{"compound": "wurtzite BeO", "space_group": "P63mc", "system": "vacancy of O next to a vacancy of O, charge 0, atom: Be with 2 O at 1.65 Å, 1.6 Å from the defect", "method": "r2SCAN", "remark": "leaves out electrons in basins with no nucleus", "ground-state q_Bader(Be) [e]": 1.26, "defect-induced change in the Bader charge on beryllium [e]": -0.46}